We ran PET-MAD-S 1.6 (machine-learned potential) on Ta4MoWC2N4 (Cm) and found that its G$_{H}$ is 147.8 GPa, its Young's modulus (Voigt–Reuss–Hill average) is 378.5 GPa, its largest normal-mode wavenumber at the simulation cell's Brillouin-zone center is 734.1 cm⁻¹, its alloy formation enthalpy from the Pm parent compounds Ta$_{2}$WCN$_{2}$ and Ta$_{2}$MoCN$_{2}$ is -2.279 meV/atom, its Poisson's ratio (Hill) is 0.280 and its polycrystalline P-wave velocity is 6.057 km/s.
When Ni3Pd5Ag2Cu2In4 (Cm) is calculated with SevenNet-0 (machine-learned potential), the G$_{H}$ is 24.68 GPa, the Young's modulus (Voigt–Reuss–Hill average) is 69.58 GPa, the largest normal-mode wavenumber at the simulation cell's Brillouin-zone center is 194.7 cm⁻¹ and the alloy formation enthalpy from the Pm parent compounds Ni$_{4}$AgCuIn$_{2}$ and Pd$_{4}$AgCuIn$_{2}$ is 13.60 meV/atom.
We ran PET-OMat-S (machine-learned potential) on Fe$_{2}$CoNi (Cmcm) and found that its G$_{H}$ is 60.49 GPa, its Young's modulus (Voigt–Reuss–Hill average) is 163.1 GPa, its Poisson's ratio (Hill) is 0.348, its polycrystalline P-wave velocity is 5.589 km/s, its v$_{t}$ (polycrystal) is 2.696 km/s and its Debye temperature from elastic wave velocities is 400.4 K.
When Ti5NbN6 (C2/m) is calculated with MACE-MPA-0 (machine-learned potential), the G$_{H}$ is 149.8 GPa, the Young's modulus (Voigt–Reuss–Hill average) is 376.0 GPa, the Poisson's ratio (Hill) is 0.255, the polycrystalline P-wave velocity is 8.783 km/s, the v$_{t}$ (polycrystal) is 5.037 km/s and the Debye temperature from elastic wave velocities is 779.6 K.
We ran MACE-MPA-0 (machine-learned potential) on ordered CdSe$_{0.75}$S$_{0.25}$ (Pm$\bar{3}$m) and found that its G$_{H}$ is 27.62 GPa, its Young's modulus (Voigt–Reuss–Hill average) is 71.94 GPa, its alloy formation enthalpy from the Fm$\bar{3}$m parent compounds CdS and CdSe is 7.370 meV/atom, its Poisson's ratio (Hill) is 0.302, its polycrystalline P-wave velocity is 3.877 km/s and its v$_{t}$ (polycrystal) is 2.063 km/s.
We ran PET-OMAD-S (machine-learned potential) on Na$_{3}$YIn$_{2}$S$_{6}$ (C2/m) and found that its G$_{H}$ is 28.76 GPa, its Young's modulus (Voigt–Reuss–Hill average) is 71.86 GPa, its largest normal-mode wavenumber at the simulation cell's Brillouin-zone center is 282.7 cm⁻¹, its alloy formation enthalpy from the R$\bar{3}$m parent compounds NaInS$_{2}$ and NaYS$_{2}$ is 20.04 meV/atom, its Poisson's ratio (Hill) is 0.249 and its polycrystalline P-wave velocity is 4.777 km/s.
When PtCoOSe (R3m) is calculated with PET-OMAD-S (machine-learned potential), the G$_{H}$ is 29.12 GPa, the Young's modulus (Voigt–Reuss–Hill average) is 82.51 GPa, the stiffness matrix element C11 is 190.5 GPa, the stiffness matrix element C12 is 107.8 GPa, the stiffness matrix element C13 is 123.1 GPa and the stiffness matrix element C33 is 559.1 GPa.
When Hf$_{2}$ZrS$_{6}$ (C2/m) is calculated with MACE-MPA-0+D3(BJ) (machine-learned potential), the G$_{H}$ is 25.27 GPa and the Young's modulus (Voigt–Reuss–Hill average) is 64.27 GPa.
When Cd2TeS (P-4m2) is calculated with RPBE, the G$_{H}$ is 13.34 GPa, the Young's modulus (Voigt–Reuss–Hill average) is 35.90 GPa, the alloy formation enthalpy from the F$\bar{4}$3m parent compounds CdTe and CdS is 38.41 meV/atom, the Poisson's ratio (Hill) is 0.346, the polycrystalline P-wave velocity is 3.389 km/s and the v$_{t}$ (polycrystal) is 1.644 km/s.
When ScGaInAlO$_{6}$ (Cm) is calculated with MACE-MPA-0 (machine-learned potential), the G$_{H}$ is 65.15 GPa, the Young's modulus (Voigt–Reuss–Hill average) is 169.4 GPa, the largest normal-mode wavenumber at the simulation cell's Brillouin-zone center is 729.0 cm⁻¹, the alloy formation enthalpy from the Cm parent compounds Sc$_{2}$InAlO$_{6}$ and Ga$_{2}$InAlO$_{6}$ is -54.65 meV/atom, the Poisson's ratio (Hill) is 0.300 and the polycrystalline P-wave velocity is 6.888 km/s.
We ran PET-MAD-S 1.6 (machine-learned potential) on Hf$_{6}$C$_{5}$ (C2/m) and found that its G$_{H}$ is 147.7 GPa, its Young's modulus (Voigt–Reuss–Hill average) is 349.1 GPa, its Poisson's ratio (Hill) is 0.182, its polycrystalline P-wave velocity is 5.501 km/s, its v$_{t}$ (polycrystal) is 3.431 km/s and its Debye temperature from elastic wave velocities is 471.4 K.
When orthorhombic Ni4CoGd (Cmmm, orthorhombic) is calculated with MACE-MPA-0 (machine-learned potential), the G$_{H}$ is 67.86 GPa, the Young's modulus (Voigt–Reuss–Hill average) is 176.8 GPa, the largest normal-mode wavenumber at the simulation cell's Brillouin-zone center is 285.6 cm⁻¹, the alloy formation enthalpy from the P6/mmm parent compounds GdNi$_{5}$ and GdCo$_{5}$ is 16.44 meV/atom, the Poisson's ratio (Hill) is 0.303 and the polycrystalline P-wave velocity is 5.154 km/s.
We ran DFT (PBE) on ordered InSb$_{0.25}$As$_{0.75}$ (P$\bar{4}$3m) (remark: doubtful: the k-mesh, or the interpolation on it, may be too coarse) and found that its G$_{H}$ is 17.63 GPa, its Young's modulus (Voigt–Reuss–Hill average) is 46.76 GPa, its Poisson's ratio (Hill) is 0.326, its Vickers hardness (empirical model) is 2.662 GPa, its polycrystalline P-wave velocity is 3.596 km/s and its v$_{t}$ (polycrystal) is 1.826 km/s.
We ran DFT (PBEsol) on Ga4SnO8 (C2/m) and found that its G$_{H}$ is 67.32 GPa, its Young's modulus (Voigt–Reuss–Hill average) is 176.2 GPa and its Poisson's ratio (Hill) is 0.309.
When InW$_{3}$ (Fm$\bar{3}$m) is calculated with PET-OMat-S (machine-learned potential), the G$_{H}$ is 37.02 GPa, the Young's modulus (Voigt–Reuss–Hill average) is 105.3 GPa, the largest normal-mode wavenumber at the simulation cell's Brillouin-zone center is 197.8 cm⁻¹ and the Poisson's ratio (Hill) is 0.422.
We ran PET-MAD-S 1.6 (machine-learned potential) on KRbSr$_{2}$Cl$_{6}$ (Cmmm) and found that its G$_{H}$ is 10.28 GPa, its Young's modulus (Voigt–Reuss–Hill average) is 26.86 GPa, its largest normal-mode wavenumber at the simulation cell's Brillouin-zone center is 242.5 cm⁻¹, its Poisson's ratio (Hill) is 0.307, its polycrystalline P-wave velocity is 3.821 km/s and its v$_{t}$ (polycrystal) is 2.017 km/s.
When ordered W$_{0.5}$Mo$_{0.5}$Si$_{2}$ (Cmmm) is calculated with DFT (PBEsol), the G$_{H}$ is 195.3 GPa, the Young's modulus (Voigt–Reuss–Hill average) is 455.2 GPa, the Poisson's ratio (Hill) is 0.165, the polycrystalline P-wave velocity is 7.735 km/s, the v$_{t}$ (polycrystal) is 4.899 km/s and the Debye temperature from elastic wave velocities is 676.6 K.
We ran SevenNet-l3i5 (machine-learned potential) on Mg2Zn3CdO6 (Cm) and found that its G$_{H}$ is 35.82 GPa, its Young's modulus (Voigt–Reuss–Hill average) is 97.47 GPa, its largest normal-mode wavenumber at the simulation cell's Brillouin-zone center is 575.1 cm⁻¹, its alloy formation enthalpy from the P3m1 parent compounds MgZn$_{2}$O$_{3}$ and MgCd$_{2}$O$_{3}$ is 14.37 meV/atom, its Poisson's ratio (Hill) is 0.361 and its polycrystalline P-wave velocity is 5.852 km/s.
As measured, LiNbO3 (R3c) has a shear modulus of 68 GPa, a Young's modulus of 170 GPa, a C11 of 203 GPa (single crystal, constant field), a C12 of 53 GPa (trigonal, single crystal, 298 K), a C13 of 75 GPa (single crystal) and a C33 of 245 GPa (single crystal, constant field). We ran PET-MAD-S 1.6 (machine-learned potential) on trigonal LN and found that its G$_{H}$ is 62.71 GPa, its Young's modulus (Voigt–Reuss–Hill average) is 157.7 GPa, its stiffness matrix element C11 is 193.7 GPa, its stiffness matrix element C12 is 55.62 GPa, its stiffness matrix element C13 is 63.36 GPa and its stiffness matrix element C33 is 224.3 GPa.
When ordered Rb$_{2}$Se$_{0.75}$S$_{0.25}$ (Pm$\bar{3}$m) is calculated with PET-MAD-S 1.6+D3(BJ) (machine-learned potential), the G$_{H}$ is 6.70 GPa, the Young's modulus (Voigt–Reuss–Hill average) is 17.69 GPa, the largest normal-mode wavenumber at the simulation cell's Brillouin-zone center is 151.8 cm⁻¹, the alloy formation enthalpy from the Fm$\bar{3}$m parent compounds Rb$_{2}$Se and Rb$_{2}$S is 2.170 meV/atom, the Poisson's ratio (Hill) is 0.321 and the polycrystalline P-wave velocity is 2.812 km/s.
We ran MACE-MPA-0+D3(BJ) (machine-learned potential) on MgSc$_{4}$In$_{2}$HfO$_{12}$ (C2) and found that its G$_{H}$ is 23.72 GPa, its Young's modulus (Voigt–Reuss–Hill average) is 66.43 GPa, its largest normal-mode wavenumber at the simulation cell's Brillouin-zone center is 756.2 cm⁻¹, its Poisson's ratio (Hill) is 0.400, its polycrystalline P-wave velocity is 5.498 km/s and its v$_{t}$ (polycrystal) is 2.243 km/s.
When NbMoSe$_{4}$ (Pmmn) is calculated with PBE+D3(BJ), the G$_{H}$ is 33.34 GPa and the Young's modulus (Voigt–Reuss–Hill average) is 83.37 GPa.
When Pd$_{3}$Ni (C2/c) is calculated with MACE-MPA-0 (machine-learned potential), the G$_{H}$ is 56.74 GPa, the Young's modulus (Voigt–Reuss–Hill average) is 152.2 GPa, the Poisson's ratio (Hill) is 0.341, the polycrystalline P-wave velocity is 4.649 km/s, the v$_{t}$ (polycrystal) is 2.283 km/s and the Debye temperature from elastic wave velocities is 313.6 K.
When ordered TaAs$_{0.5}$P$_{0.5}$ (Imm2) is calculated with PET-OMAD-S (machine-learned potential), the G$_{H}$ is 99.75 GPa and the Young's modulus (Voigt–Reuss–Hill average) is 254.9 GPa.